Crystal; Symmetry; Case; Theory; Remark; Result
Ru(0001) slab with an Al(CH₃) adsorbate layer; -; A = 1.02 nm²; rev-vdW-DF2; lies above a mixture of thinner and denser layers in rev-vdW-DF2; "work function for an areal density of 2.9 adsorbates per nm² 4.77 eV; mean atoms-in-molecules (Bader) net charge per adsorbate at 2.9 per square nanometre 1.08 e; work function for an areal density of 3.9 adsorbates per nm² 4.74 eV; mean atoms-in-molecules (Bader) net charge per adsorbate at 3.9 per square nanometre 1.09 e"
adlayer of MoCp on Si-terminated hexagonal MoSi2(10-11); -; A = 1.78 nm²; rev-vdW-DF2; the surface itself rearranges; "work function for an areal density of 3.4 adsorbates per nm² 3.69 eV; mean atoms-in-molecules (Bader) net charge per adsorbate at 3.4 per square nanometre 0.16 e; work function for an areal density of 4.5 adsorbates per nm² 3.42 eV; mean atoms-in-molecules (Bader) net charge per adsorbate at 4.5 per square nanometre 0.11 e"
an adlayer of CH on Ir(111); -; 1.03 nm² cell; rev-vdW-DF2; -; "work function for an areal density of 1.0 adsorbates per nm² 5.52 eV; mean atoms-in-molecules (Bader) net charge per adsorbate at 1.0 per square nanometre -0.31 e; work function for an areal density of 3.9 adsorbates per nm² 4.89 eV; mean atoms-in-molecules (Bader) net charge per adsorbate at 3.9 per square nanometre -0.31 e; work function for an areal density of 5.8 adsorbates per nm² 4.53 eV; mean atoms-in-molecules (Bader) net charge per adsorbate at 5.8 per square nanometre -0.30 e"
Cl-covered RuAl(110) at a coverage of 12.0 Cl atoms/nm², starting from the clean surface; -; cell area 1.00 nm²; rev-vdW-DF2//r²SCAN+rVV10; "a rebuilt layer, which a real surface needn't reach; r2SCAN+rVV10 missed its lab check on level shifts; r2SCAN+rVV10's magnetism here may be an artefact"; "φ 6.72 eV; work function change relative to the unmodified surface 1.79 eV"
adlayer of MoCp on Mo/N-terminated β-Mo2N(001); -; A = 1.08 nm²; rev-vdW-DF2; -; "work function for an areal density of 4.6 adsorbates per nm² 3.39 eV; mean atoms-in-molecules (Bader) net charge per adsorbate at 4.6 per square nanometre -0.02 e"
Co lattice-matched in-plane to an Mo(110) substrate; -; 1 ML film; r²SCAN+rVV10; -; "E_vac − EF 4.30 eV; nearest-neighbor distance from the first layer to substrate Mo 2.51 angstrom; q_Bader per atom (first layer) -0.15 e; absolute Hirshfeld spin moment per atom of the top layer 1.79 μ_B; d-band center (εd) of the topmost layer relative to EF -1.46 eV"
Mo₃Al; No. 223; isolated 0.93 nm thick (100) slab, 7-atomic-layer film, mixed Al–Mo termination at each surface; PBEsol on rescaled r²SCAN geometries; this method missed its lab check on elements' work functions; electron work function 4.75 eV
CH₃CH(CH₂)CH₃ adsorbed on Al-terminated θ-CuAl₂(001); -; A = 1.46 nm²; rev-vdW-DF2; lies above a mixture of thinner and denser layers in rev-vdW-DF2; "work function for an areal density of 2.1 adsorbates per nm² 4.01 eV; mean atoms-in-molecules (Bader) net charge per adsorbate at 2.1 per square nanometre -0.73 e"
aluminium; No. 225; unsupported nanowire of diameter 1.51 nm with its axis along [100], made, 45 atoms per unit cell; RPBE on rescaled r²SCAN geometries; this method missed its lab check on elements' work functions; electron work function 4.10 eV
F adlayer on the Al-terminated Al₃Ti(110) surface; -; A = 1.4 nm²; rev-vdW-DF2; the surface itself rearranges; "work function for an areal density of 12.9 adsorbates per nm² 4.74 eV; mean atoms-in-molecules (Bader) net charge per adsorbate at 12.9 per square nanometre -0.93 e; work function for an areal density of 17.1 adsorbates per nm² 4.80 eV; mean atoms-in-molecules (Bader) net charge per adsorbate at 17.1 per square nanometre -0.91 e"
cobalt monosilicide; No. 198; isolated 1.27 nm thick (111) slab, 20 atomic layers thick, inequivalent surfaces, Co termination on top, cleaved 0.71 Å above the next Si plane; r²SCAN; "this method missed its lab check on elements' work functions; magnetic here, unlike the bulk, perhaps spuriously"; average work function of the top and bottom surfaces 4.87 eV
CH₃C adlayer on the Al/Rh-terminated RhAl(110) surface; -; A = 1.01 nm²; rev-vdW-DF2; -; "work function for an areal density of 1.0 adsorbates per nm² 4.57 eV; mean atoms-in-molecules (Bader) net charge per adsorbate at 1.0 per square nanometre -0.37 e; work function for an areal density of 2.0 adsorbates per nm² 4.13 eV; mean atoms-in-molecules (Bader) net charge per adsorbate at 2.0 per square nanometre -0.39 e; work function for an areal density of 4.0 adsorbates per nm² 4.24 eV; mean atoms-in-molecules (Bader) net charge per adsorbate at 4.0 per square nanometre -1.05 e"
Pd lattice-matched in-plane to an Au(110) substrate; -; 2 ML coverage; r²SCAN+rVV10; -; "E_vac − EF 4.96 eV; nearest-neighbor distance from the first layer to substrate Au 2.86 angstrom; q_Bader per atom (first layer) 0.03 e; absolute Hirshfeld spin moment per atom of the top layer 0.00 μ_B; d-band center (εd) of the topmost layer relative to EF -1.48 eV"
initially clean Rh(111) after adsorption of 4.0 H atoms per nm²; -; cell area 0.75 nm²; RPBE//r²SCAN+rVV10; "r2SCAN+rVV10 missed its lab check on level shifts; r2SCAN+rVV10's magnetism here may be an artefact"; "φ 5.05 eV; work function change relative to the unmodified surface 0.06 eV"
V lattice-matched in-plane to an Au(100) substrate; -; 2 ML coverage; r²SCAN+rVV10; -; "E_vac − EF 3.68 eV; nearest-neighbor distance from the first layer to substrate Au 2.74 angstrom; q_Bader per atom (first layer) 0.48 e; absolute Hirshfeld spin moment per atom of the top layer 2.50 μ_B; d-band center (εd) of the topmost layer relative to EF 0.83 eV"
initially clean Pt(110) after adsorption of 18.4 Cl atoms per nm²; -; cell area 0.87 nm²; rev-vdW-DF2//r²SCAN+rVV10; "a rebuilt layer, which a real surface needn't reach; its electronic state is in doubt; r2SCAN+rVV10 missed its lab check on level shifts; r2SCAN+rVV10's magnetism here may be an artefact"; "φ 5.28 eV; work function change relative to the unmodified surface -0.29 eV"
Mo(110) slab with a BH adsorbate layer; -; A = 1.12 nm²; rev-vdW-DF2; lies above a mixture of thinner and denser layers in rev-vdW-DF2; "work function for an areal density of 2.7 adsorbates per nm² 4.82 eV; mean atoms-in-molecules (Bader) net charge per adsorbate at 2.7 per square nanometre -0.43 e; work function for an areal density of 15.2 adsorbates per nm² 5.14 eV; mean atoms-in-molecules (Bader) net charge per adsorbate at 15.2 per square nanometre -0.33 e"
Ag; Fm-3m; free-standing 0.87 nm diameter [100] nanowire, 14 atoms per repeat; r²SCAN; this method missed its lab check on elements' work functions; electron work function 3.88 eV
cobalt disilicide; No. 225; isolated 0.51 nm thick (111) slab, 5 atomic layers, symmetric Si termination, as-cut d12 = 1.53 Å to the subsurface Si layer; RPBE on rescaled r²SCAN geometries; this method missed its lab check on elements' work functions; electron work function 5.43 eV
initially bare Ni(111), after adsorbing 19.2 S per nm²; -; 0.62 nm² cell; r²SCAN+rVV10; "a rebuilt layer, which a real surface needn't reach; its electronic state is in doubt; this method missed its lab check on level shifts"; "φ 5.53 eV; work function change relative to the unmodified surface 0.59 eV"
Pt adatom on a free-standing graphene sheet with a C monovacancy edged by 3 N dopants, one on each rim site; -; adatom at its adsorption site, supercell with 71 sheet atoms; r²SCAN+rVV10; -; vacuum level on the atom's side minus Fermi level 4.37 eV
nickel monoaluminide; No. 221; isolated 1.86 nm thick (100) slab, 13 atomic planes, top and bottom surfaces terminated by aluminum; r²SCAN; this method missed its lab check on elements' work functions; electron work function 3.90 eV
molybdenum monophosphide; No. 187; unsupported nanowire of diameter 1.18 nm with its axis along [0001], made, modeled as a periodic Mo₁₂P₁₂ cell of 24 atoms; r²SCAN; this method missed its lab check on elements' work functions; electron work function 4.68 eV
initially clean Cu(110) after adsorption of 16.7 F atoms per nm²; -; cell area 0.72 nm²; RPBE//r²SCAN+rVV10; "a rebuilt layer, which a real surface needn't reach; r2SCAN+rVV10 missed its lab check on level shifts"; "φ 6.15 eV; work function change relative to the unmodified surface 1.86 eV"
Ti adatom overlayer on Si/Ti-terminated Ti₅Si₃(0001); -; A = 1.44 nm²; rev-vdW-DF2; -; "work function for an areal density of 0.7 adsorbates per nm² 4.17 eV; mean atoms-in-molecules (Bader) net charge per adsorbate at 0.7 per square nanometre 0.87 e; work function for an areal density of 2.8 adsorbates per nm² 3.51 eV; work function for an areal density of 4.2 adsorbates per nm² 3.22 eV; work function for an areal density of 15.3 adsorbates per nm² 3.92 eV; work function for an areal density of 16.0 adsorbates per nm² 3.89 eV"
initially bare cubic TaN(100), after replacing 5.2 N per nm² by 3 F each; -; cell area 0.77 nm²; r²SCAN+rVV10; "a rebuilt layer, which a real surface needn't reach; r2SCAN+rVV10's magnetism here may be an artefact; the slab may be too thin; the starting surface has a lower form"; "φ 4.05 eV; work function change relative to the unmodified surface 0.93 eV"
initially bare NiSi(010), in the setting Pnma, whose b is the shortest axis, after adsorbing 7.1 I per nm²; -; 1.13 nm² cell; r²SCAN+rVV10; "a rebuilt layer, which a real surface needn't reach; the starting surface has a lower form"; "φ 5.25 eV; work function change relative to the unmodified surface 0.47 eV"
iridium monosilicide; No. 62; unsupported nanowire of diameter 0.62 nm with its axis along [100], made, modeled as a periodic Ir₆Si₆ cell of 12 atoms; PBEsol on rescaled r²SCAN geometries; this method missed its lab check on elements' work functions; electron work function 4.92 eV
CoAl; Pm-3m; free-standing 0.8 nm thick (110) film, 4 atomic layers, with 8.9 O atoms/nm² adsorbed in an ordered layer on the top face; RPBE on rescaled PBEsol geometries; this method missed its lab check on elements' work functions; average work function of the top and bottom surfaces 5.19 eV
adlayer of atomic O on Si-terminated MnP-type RhSi(011) (axes b < a < c); -; A = 1.58 nm²; rev-vdW-DF2; "the surface itself rearranges; lies above a mixture of thinner and denser layers in rev-vdW-DF2"; "work function for an areal density of 5.1 adsorbates per nm² 6.28 eV; mean atoms-in-molecules (Bader) net charge per adsorbate at 5.1 per square nanometre -1.35 e; work function for an areal density of 7.6 adsorbates per nm² 6.44 eV; mean atoms-in-molecules (Bader) net charge per adsorbate at 7.6 per square nanometre -1.47 e"
an adlayer of atomic F on N/Ti-terminated TiN(100); -; 1.07 nm² cell; rev-vdW-DF2; "the surface itself rearranges; may be far too high, as forms that rebuild the surface were set aside"; "work function for an areal density of 17.7 adsorbates per nm² 7.28 eV; mean atoms-in-molecules (Bader) net charge per adsorbate at 17.7 per square nanometre -0.60 e"
one Ru atom on free-standing graphene with a divacancy; -; where it lands, in a periodic sheet of 70 atoms; r²SCAN+rVV10; -; vacuum level on the atom's side minus Fermi level 4.16 eV